{"formula": "V_O with added F near the a-Al2O3/a-InGaZnO4 interface", "case": "2.0 Å into the amorphous Al2O3 from interface 1", "xc": "HSE06", "remark": "one site in one model; a lower structure may be missing; not checked against measurements", "DFT reaction energy of passivation against F2 molecules, EF at mid-gap in amorphous InGaZnO4 (negative values exothermic) [eV]": -3.88, "passivation energy relative to HF less 1/2 H2, EF at midgap of amorphous InGaZnO4 (negative if exothermic) [eV]": -0.98}